FeAl5 (space group I4/mcm, no. 140); r2SCAN+rVV10; near-Fermi-level density of states (DOS, window half-width ≈ 0.4 eV) 0.572 states/eV per atom
β-Mn-type Mo3Al2C; r2SCAN meta-GGA; near-Fermi-level density of states (DOS, window half-width ≈ 0.4 eV) 0.628 states/eV per atom
Zr2TiSi2 (space group P4/mbm, no. 127), vanadium replacing Ti, 1 out of 6; r2SCAN+SOC; near-Fermi-level density of states (DOS, window half-width ≈ 0.4 eV) 0.779 states/eV per atom
V4FeS4 (space group I4/m); DFT (PBEsol); near-Fermi-level density of states (DOS, window half-width ≈ 0.4 eV) 0.716 states/eV per atom; spin polarisation near the Fermi level -3.69 %; maximum local spin moment 1.818 μB; E_mix (ref. V5S4 and Fe5S4, both I4/m) -26.90 meV/atom
Ir6TeS3 (space group R3, no. 146); OFR2; near-Fermi-level density of states (DOS, window half-width ≈ 0.4 eV) 0.720 states/eV per atom
MnRh (space group Pm-3m); r2SCAN meta-GGA; near-Fermi-level density of states (DOS, window half-width ≈ 0.4 eV) 0.803 states/eV per atom; spin polarisation near the Fermi level 62.63 %; maximum local spin moment 3.768 μB [expt.: MnRh (tetragonal CuAu (L1_0) type, P4/mmm): ordered moment = 2.3 μB (for Mn, 77 K, neutron diffraction)]
TaMoN (space group P4/nmm, no. 129), Re replacing Ta (Re_Ta), 1 out of 8; r2SCAN+SOC; near-Fermi-level density of states (DOS, window half-width ≈ 0.4 eV) 0.319 states/eV per atom
HfZr6C2N5 (space group Imm2), P substituting for N (site 4 of 5), 1 in 10; r2SCAN meta-GGA; near-Fermi-level density of states (DOS, window half-width ≈ 0.4 eV) 0.277 states/eV per atom
Pd2AgZn (space group Fm-3m), neutral Ag-on-Pd antisite, 32-atom cell; r2SCAN meta-GGA; near-Fermi-level density of states (DOS, window half-width ≈ 0.4 eV) 0.247 states/eV per atom
Ba2AuCuAs2 (space group P-6m2), Ni substituting for Cu, 1 in 4; HISS; near-Fermi-level density of states (DOS, window half-width ≈ 0.4 eV) 0.135 states/eV per atom
SrPbCuO3 (space group C2/c); r2SCAN meta-GGA; near-Fermi-level density of states (DOS, window half-width ≈ 0.4 eV) 0.144 states/eV per atom
Zr3InN2 (space group P63/mmc, no. 194), O replacing N (O_N), 1 out of 12; DFT-LDA; near-Fermi-level density of states (DOS, window half-width ≈ 0.4 eV) 0.464 states/eV per atom
Nb5Cu4Si4 (space group I4/m, no. 87); HISS; near-Fermi-level density of states (DOS, window half-width ≈ 0.4 eV) 0.229 states/eV per atom
ScAl2Si (space group I-4m2), neutral Al-on-Si antisite, 36-atom cell; HSE06 hybrid DFT; near-Fermi-level density of states (DOS, window half-width ≈ 0.4 eV) 0.310 states/eV per atom
TiCrAl6 (space group P4/mmm), neutral Cr vacancy, 32-atom cell; vdW-DF; near-Fermi-level density of states (DOS, window half-width ≈ 0.4 eV) 0.409 states/eV per atom; spin polarisation near the Fermi level -5.25 %; net magnetic moment of the simulation cell (spin only) 4.079 μB; maximum local spin moment 2.227 μB
HfTiMoNi (space group F-43m), neutral Mo vacancy, 32-atom cell; HSE06 hybrid DFT; near-Fermi-level density of states (DOS, window half-width ≈ 0.4 eV) 0.497 states/eV per atom
Sr5CaSn10 (space group Amm2); HISS; near-Fermi-level density of states (DOS, window half-width ≈ 0.4 eV) 0.330 states/eV per atom; E_mix (ref. Sr3Sn5 and Ca3Sn5, both Cmcm) 0.060 meV/atom
PdCu2Au2 (space group C2/m, no. 12); DFT (PBEsol); near-Fermi-level density of states (DOS, window half-width ≈ 0.4 eV) 0.338 states/eV per atom; E_mix (ref. PdCu4 and PdAu4, both I4/m) -10.77 meV/atom
CaPt2O4 (space group P42/mmc, no. 131), neutral antisite Pt on the Ca sublattice (Pt_Ca), 28-atom simulation cell; r2SCAN+SOC; near-Fermi-level density of states (DOS, window half-width ≈ 0.4 eV) 0.483 states/eV per atom
Zr6Pb2O (space group P4/mnc, no. 128); BEEF-vdW; near-Fermi-level density of states (DOS, window half-width ≈ 0.4 eV) 0.735 states/eV per atom
SrPdRuGe2 (space group I-4m2), neutral Ru vacancy, 25-atom cell; WC; near-Fermi-level density of states (DOS, window half-width ≈ 0.4 eV) 0.424 states/eV per atom
Zr2TiC (space group P-6m2, no. 187), P replacing C (P_C), 1 out of 8; DFT (PBEsol) (remark: doubtful: the average over energy may be far from the value at the Fermi level itself, and can even change the other way); near-Fermi-level density of states (DOS, window half-width ≈ 0.4 eV) 0.876 states/eV per atom
WMoPtAl9 (space group P312, no. 149), Zn replacing Al (Zn_Al) (site 4 of 4), 1 out of 27; DFT (PBEsol); near-Fermi-level density of states (DOS, window half-width ≈ 0.4 eV) 0.449 states/eV per atom
Nb2Mo2S3Se5 (space group Cm), As substituting for Se (site 1 of 5), 1 in 15; rev-vdW-DF2; near-Fermi-level density of states (DOS, window half-width ≈ 0.4 eV) 0.480 states/eV per atom
Ta5NbRh2 (space group P-4m2, no. 115), neutral Ta monovacancy (V_Ta) (site 2 of 2), 32-atom simulation cell; BEEF-vdW; near-Fermi-level density of states (DOS, window half-width ≈ 0.4 eV) 0.788 states/eV per atom
La5TlSeS3 (space group Cm, no. 8); BLYP; near-Fermi-level density of states (DOS, window half-width ≈ 0.4 eV) 0.545 states/eV per atom
Sr2Pt6BSb (space group R-3m, no. 166); rev-vdW-DF2; near-Fermi-level density of states (DOS, window half-width ≈ 0.4 eV) 0.316 states/eV per atom
La2Au2Al (space group P4/mbm), neutral Al vacancy, 30-atom cell; r2SCAN meta-GGA; near-Fermi-level density of states (DOS, window half-width ≈ 0.4 eV) 0.689 states/eV per atom
La6RhSn2 (space group P31m); HSE06 hybrid DFT; near-Fermi-level density of states (DOS, window half-width ≈ 0.4 eV) 1.029 states/eV per atom
Ta5Rh (space group P4/mmm, no. 123), Sn replacing Ta (Sn_Ta) (site 2 of 3), 1 out of 20; r2SCAN meta-GGA; near-Fermi-level density of states (DOS, window half-width ≈ 0.4 eV) 0.757 states/eV per atom
Ga2NAs (space group Pmc21), neutral Ga vacancy (site 1 of 2), 32-atom cell; r2SCAN meta-GGA; near-Fermi-level density of states (DOS, window half-width ≈ 0.4 eV) 0.144 states/eV per atom
SrCaPt8B2 (space group P-31m, no. 162), neutral Pt monovacancy (V_Pt) (13-fold site), 36-atom simulation cell; DFT (PBEsol); near-Fermi-level density of states (DOS, window half-width ≈ 0.4 eV) 0.477 states/eV per atom